Calculated properties

crystal, space group, case, method, remark, result, lab value
MgCd2O3, Cmc21, "(110) surface, ending in MgCdO over O, from the bulk band edges", DFT-HSE06, -, ionization energy 6.57 eV, -
La3Ni2O6, I4/mmm, "(001) surface, ending in NiO2 over La", DFT-r2SCAN, -, work function 5.87 eV, -
wurtzite AlSb, No. 186, "antimony-site vacancy, at the allowed chemical potentials that minimize its formation energy", r2SCAN+rVV10 with HSE06 band edges, further charges may be stable, formation energy with Fermi level in mid gap 3.19 eV, -
2H-Si, -, gallium on a lattice site, DFT-HSE06, -, transition level above valence band (0/-1) 0.04 eV; transition level below conduction band (0/-1) 0.93 eV, "Si (Fd-3m): defect level above the valence band 74.05 meV (for Ga, acceptor, optical ionisation energy); Si (diamond, Fd-3m): defect level above the valence band 0.072 eV (single crystal, for Ga, acceptor)"
ZrAuIn, No. 216, tin substituting for indium, DFT-HSE06, -, transition level above valence band (+1/0) 0.68 eV; transition level below conduction band (+1/0) 0.00 eV, -
alpha-AgGaO2, -, "(01-15) facet, terminated by half a plane of Ag, with O beneath, from the bulk band edges", DFT-HSE06, -, ionization energy 5.46 eV, -
B2 ZrCo, -, "(100) facet, terminated by half a plane of Zr, with Co beneath", DFT-r2SCAN, -, work function 3.16 eV, -
CoSc7I12, No. 148, "(10-10) facet, I-terminated, with I, I (out of ScI), Sc (out of ScI), I, Sc, I, I, Sc and CoSc beneath, from the bulk band edges", DFT-HSE06, -, ionization energy 4.62 eV, -